{"compound": "reaction Ru(hfac)* + O* → Ru(CF3C(O)CC(CF3)O)* + OH* on Ru(0001)", "system": "hfac: hexafluoroacetylacetonate", "method": "rev-vdW-DF2", "remark": "this method missed its lab check; the barrier may be far too high, as the path may not begin at the reactant's lowest pose", "transition-state energy relative to the separately adsorbed reactants [eV]": 1.51}